DFT results

1. γ-titanium aluminide, structure optimized with r2SCAN: r²SCAN a-axis ρ₀λ figure of merit in the constant-mean-free-path approximation 8.44 ×10⁻¹⁶ Ω m², resistivity–mean free path product for transport along c, constant-λ approximation 10.7 ×10⁻¹⁶ Ω m², resistivity scaling figure of merit ρλ (constant-λ approximation, from orientation-averaged σ) 9.07 ×10⁻¹⁶ Ω m²
2. Pt5InAs (P4/mmm), r2SCAN structure: r2SCAN with spin–orbit coupling a-axis ρ₀λ figure of merit in the constant-mean-free-path approximation 52.3 ×10⁻¹⁶ Ω m², resistivity–mean free path product for transport along c, constant-λ approximation 31.8 ×10⁻¹⁶ Ω m², resistivity scaling figure of merit ρλ (constant-λ approximation, from orientation-averaged σ) 43.0 ×10⁻¹⁶ Ω m²
3. BaMo₃Se₃ (P6₃/m, #176), structure optimized with r2SCAN: r2SCAN with spin–orbit coupling a-axis ρ₀λ figure of merit in the constant-mean-free-path approximation 174 ×10⁻¹⁶ Ω m², resistivity–mean free path product for transport along c, constant-λ approximation 14.8 ×10⁻¹⁶ Ω m², resistivity scaling figure of merit ρλ (constant-λ approximation, from orientation-averaged σ) 38.0 ×10⁻¹⁶ Ω m²
4. Li₂Sb (P-62c, #190), structure optimized with r2SCAN: LAK a-axis ρ₀λ figure of merit in the constant-mean-free-path approximation 346 ×10⁻¹⁶ Ω m², resistivity–mean free path product for transport along c, constant-λ approximation 22.0 ×10⁻¹⁶ Ω m², resistivity scaling figure of merit ρλ (constant-λ approximation, from orientation-averaged σ) 58.6 ×10⁻¹⁶ Ω m²
5. CaZn₂Si₂ (I4/mmm, #139), structure optimized with r2SCAN: PBEsol a-axis ρ₀λ figure of merit in the constant-mean-free-path approximation 20.8 ×10⁻¹⁶ Ω m², resistivity–mean free path product for transport along c, constant-λ approximation 28.5 ×10⁻¹⁶ Ω m², resistivity scaling figure of merit ρλ (constant-λ approximation, from orientation-averaged σ) 22.8 ×10⁻¹⁶ Ω m²
6. AlB2-type ScB2 (P6/mmm), r2SCAN structure: LAK a-axis ρ₀λ figure of merit in the constant-mean-free-path approximation 10.2 ×10⁻¹⁶ Ω m², resistivity–mean free path product for transport along c, constant-λ approximation 12.0 ×10⁻¹⁶ Ω m², resistivity scaling figure of merit ρλ (constant-λ approximation, from orientation-averaged σ) 10.8 ×10⁻¹⁶ Ω m²
7. L12 ScPd₃ (Pm-3m, #221): r2SCAN with spin–orbit coupling (remark: not checked against measurements) ρ₀λ product (constant mean free path approximation) 12.1 ×10⁻¹⁶ Ω m²
8. C15 HfNi2 (Fd-3m), r2SCAN structure: PBEsol ρ₀λ product (constant mean free path approximation) 14.6 ×10⁻¹⁶ Ω m²
9. Re2C (P63/mmc): LAK (remark: not checked against measurements) a-axis ρ₀λ figure of merit in the constant-mean-free-path approximation 16.2 ×10⁻¹⁶ Ω m², resistivity–mean free path product for transport along c, constant-λ approximation 6.87 ×10⁻¹⁶ Ω m², product of bulk resistivity and electron mean free path, averaged over current directions, with constant mean free path 11.2 ×10⁻¹⁶ Ω m²
10. D019 Mg₃Sn, structure optimized with r2SCAN: LAK a-axis ρ₀λ figure of merit in the constant-mean-free-path approximation 12.2 ×10⁻¹⁶ Ω m², resistivity–mean free path product for transport along c, constant-λ approximation 9.39 ×10⁻¹⁶ Ω m², resistivity scaling figure of merit ρλ (constant-λ approximation, from orientation-averaged σ) 11.1 ×10⁻¹⁶ Ω m²
11. La3PbC (Pm-3m), r2SCAN structure: HSE06 ρ₀λ product (constant mean free path approximation) 25.5 ×10⁻¹⁶ Ω m²
12. RhIn₃ (P4₂/mnm, #136), structure optimized with r2SCAN: LAK a-axis ρ₀λ figure of merit in the constant-mean-free-path approximation 47.2 ×10⁻¹⁶ Ω m², resistivity–mean free path product for transport along c, constant-λ approximation 32.7 ×10⁻¹⁶ Ω m², resistivity scaling figure of merit ρλ (constant-λ approximation, from orientation-averaged σ) 41.1 ×10⁻¹⁶ Ω m²